Simulation summary

CaCl8Ga2 (#12) was studied in r²SCAN+rVV10, where its atomic volume equals 28 Å³ per atom.